Calculated properties

[DFT (r2SCAN)] HfGeO4 (space group I41/a): density = 8.44 g/cm³, energy above competing phases = -18 meV/atom, cohesive energy = 6.43 eV/atom
[DFT (r2SCAN)] Cu9Mg7Al9Te25 (space group P1): density = 4.77 g/cm³, energy above competing phases = 19 meV/atom, cohesive energy = 3.31 eV/atom
[DFT (r2SCAN)] EuRh2As2 (space group I4/mmm): density = 8.83 g/cm³, energy above competing phases = -15 meV/atom, cohesive energy = 4.68 eV/atom, states at Fermi level = 0.55 per eV per atom
[DFT (r2SCAN)] Y₂Ni₂Ga (space group Immm): density = 6.60 g/cm³, energy above competing phases = -10 meV/atom, cohesive energy = 4.63 eV/atom, states at Fermi level = 0.57 per eV per atom